[HISS] (010) LaYPt2 surface in Amm2, 7.6 Å thick film: workfunction = 3.15 eV
[HISS] (010) ZrTiMo2C4 surface in C2/m, 6.2 Å thick film: workfunction = 3.80 eV
[r²SCAN+D3(BJ)+SOC] (110) Au3Ag2 surface in P4/m, 18.0 Å thick film: workfunction = 4.54 eV
[TM] (001) Mg2Zr2Zn surface in I4/mmm, 10.3 Å thick film: workfunction = 2.97 eV
[DFT (PBEsol)] HfTeSe4, Y substituting for Hf in a sheet, 25% Y: workfunction = 5.84 eV
[N12] IrRhNi2Al4, (11-20) film, about 8 Å thick ({110} on the underlying cubic axes), with Ga for the outermost Al: workfunction = 4.53 eV
[DFT (PBEsol)] (100) PtIn5 surface in P21/m, 8.3 Å thick film: workfunction = 4.07 eV
[HSE06 hybrid DFT] AuNiBi2 in P-3m1, (10-10) surface, 11.3 Å film: workfunction = 4.19 eV
[BEEF-vdW] VMnFeGa in F-43m, (110) surface, 4.0 Å film (remark: doubtful): workfunction = 4.48 eV
[HSE12s] (110) Sc5ZrIn4 surface in P4/mmm, 4.6 Å thick film: workfunction = 3.69 eV
[HISS] (110) Y5CuGa4 surface in P4/mmm, 4.9 Å thick film: workfunction = 3.22 eV
[vdW-DF-C09] Pt6Cu5Sb, (001) slab, about 12 Å thick, orientation given in the ordered crystal's axes, with gold in place of the outermost copper: workfunction = 5.56 eV
[r2SCAN meta-GGA] (110) Zr3S surface in I-4, 15.2 Å thick film: workfunction = 3.18 eV
[HISS+SOC] BaAsF in Cmcm, (001) surface, 8.7 Å film (remark: doubtful: this k-mesh is coarse for a metal): workfunction = 3.10 eV
[r2SCAN meta-GGA] La6NSe3S2 in C2/m, (010) surface, 6.1 Å film: workfunction = 2.68 eV
[HSE06 hybrid DFT] (10-11) IrCo surface in R-3m, 4.5 Å thick film (remark: doubtful: the cells may be in different spin or electronic states, so their differences needn't come from the stated change): workfunction = 5.06 eV